BaCaTe₂ [C2/m] | r2SCAN+rVV10 | average volume of barium atoms by Bader partitioning 28.4 Å3 | average volume of calcium atoms by Bader partitioning 15.8 Å3 | average volume of tellurium atoms by Bader partitioning 52.8 Å3
KNaMoBr₆ [P-31c] | r2SCAN+U+rVV10 | valence-band hole effective mass within the ab plane 3.3 mₑ | mh* (∥ c) 2.3 mₑ
CePt₂Si₂ [P4/nmm] | r2SCAN | g(EF) 0.59 per eV per atom
Er₆CoBr₁₀ [P-1] | r2SCAN+rVV10 | mean net atomic charge of Er from Bader analysis 1.67 e | mean net atomic charge of Co from Bader analysis -2.64 e | mean net atomic charge of Br from Bader analysis -0.74 e